Computed values

crystal & case & functional & remark & result \\
\hline
a-Si₃N₄ carrying 4.3 F and 4.3 NH per square nanometre & surface N atom (bonded to H and 2 Si, and to W of the adsorbate; 0.7 Å below the adsorbate-free surface's top heavy atom) beside intact adsorbed WF6, surface coverage 0.86 nm⁻² & r2SCAN on r2SCAN+rVV10 geometries & one small patch, and a learned potential made the glass; the surface is metastable, as it has a lower form; at best metastable, as a reacted form is lower & Bader charge of N (ground state) -1.85 e; Bader charge of N (with the core hole, counting its charge) -1.54 e \\
hydroxyl-covered monoclinic ZrO₂(-111) with a bridging OH density of 4.5 × 10¹⁴ cm⁻² & surface Zr atom (bonded to 6 O, and to N of the adsorbate; 1.6 Å below the adsorbate-free surface's top heavy atom) beside intact adsorbed NF3, surface coverage 0.75 nm⁻² & r2SCAN ΔSCF on r2SCAN+rVV10 geometries & its lab check passed, but had no case like this; its calibration, in a metal, may not carry over; at best metastable, as a reacted form is lower; less sure for a transition metal in a compound & core-level Zr 3d5/2 binding energy (from the vacuum level of the adsorbate-free surface, calibrated to one measured line) 185.87 eV \\